amorphous In-Ga-Zn oxide (In:Ga:Zn = 5:1:3), In atom (bonded to 6 O and 1 H; to 5 O without the defect; 1.92 Å from the defect) at an O vacancy holding one H (charge +1; as H on metal; the missing O was bonded to 2 In and 2 Zn; nearest metals In at 1.9 Å, Zn at 2.0 Å, Zn at 2.4 Å, In at 2.6 Å and Ga at 3.5 Å) by LAK on r2SCAN geometries (remark: such values missed their lab check, which had only other elements; a learned potential made the glass) => nuclear quadrupole interaction constant C_Q(¹¹⁵In) -162 MHz